Simulation summary

| Formula | Theory | Remark | Static dielectric constant ε0 |
|---|---|---|---|
| a-Hf-Al-Zr-Si-O (cation ratio Hf:Al:Zr:Si = 59:18:18:5) | r2SCAN | a learned potential made the glass | 17.3 |